First-principles data

vdW-DF2 gives monoclinic CoNi2Si3P6 (C2) a near-Fermi-level density of states (DOS, window half-width ≈ 0.4 eV) of 0.526 states/eV per atom and a ΔE_mix vs. P-4m2 NiSiP2 and P-4m2 CoSiP2 of 0.886 meV/atom.
SevenNet-0 (machine-learned potential) predicts that trigonal In3NPAs (P3m1) has an E_f of 0.1 eV/atom.
PET-OMat-S (machine-learned potential) gives hexagonal ZrNi2Cu3 (P6/mmm) a second-order elastic constant C44 of 56.37 GPa, a Poisson's ratio (Voigt–Reuss–Hill average) of 0.316, a polycrystalline longitudinal sound velocity of 5.305 km/s, a transverse acoustic velocity vT in polycrystalline form of 2.751 km/s and a Debye temperature (elastic) of 385.8 K.
r²SCAN predicts that orthorhombic Bi2SiO5 (Cmc2_1) ((100) biaxial strain, ε = -1%) has a lowest optical phonon frequency at Γ (imaginary shown as negative) of 54.73 1/cm, a relative permittivity εr (electronic contribution, averaged over directions) of 4.574 and a polarization-averaged long-wavelength refractive index of 2.139.